DFT results

## amorphous InGaZnO4 of low density (5.53 g/cm³), O atom (bonded to 1 In, 1 Ga and 2 Zn; 3.04 Å from the defect) at interstitial H (charge -1; as a hydroxyl; nearest metals Ga at 2.3 Å, Zn at 2.6 Å, In at 2.8 Å, In at 2.8 Å and Zn at 2.9 Å)
LAK on r2SCAN geometries results
remark: such values missed their lab check; a learned potential made the glass; it may ionize in a larger cell; metals trap two of the electrons, and in HSE06 such forms are almost never as stable as charge +1; includes a lasting rearrangement of the glass
quadrupole coupling C_Q of ¹⁷O: -2.67 MHz